Computed values

r2SCAN+rVV10 run on TlHgF3 (R3c), without spin polarization finished: density = 9.88 g/cm³, cohesive energy = 2.91 eV/atom
r2SCAN run on SmMg3Tl2 (C2/m) finished: formation energy = -0.28 eV/atom
r2SCAN run on EuSiF6 (P42/mcm) finished: calculated least direct gap = 1.75 eV
r2SCAN run on KTi4C2O3 (R-3m) finished: magnetic moment = 0.00 μB/atom
r2SCAN run on Sm2ReMnB4 (P21/m) finished: formation energy = -0.44 eV/atom
r2SCAN run on Li2BeH4 (P21/c) finished: electronic permittivity by r2SCAN = 3.12
r2SCAN+D4 run on BF3 (P41212) finished: calculated band gap = 9.40 eV
r2SCAN+U run on LiCoAsO4 (Imma), element: Li finished: mean binding energy of the Li = 4.58 eV per atom, mean voltage for removing all the Li = 4.58 V, swelling with the Li, against the emptied crystal = 7.5 %, energy above rivals with all the Li removed = 112 meV per atom, mean voltage of taking out all its Li = 4.58 V